Calculated properties

a bilayer of BiTeBr (Te-Bi-Br from the bottom) in AbC CbA stacking (site order: bottom to top, uppercase = anion) was studied in rev-vdW-DF2 (remark: not checked against measurements; sensitive to the choice of valence shells), where its relative energy ΔE (reference: AbC AcB stacking) equals 84.98 meV per unit cell and its interlayer distance between facing atomic planes equals 3.854 Å.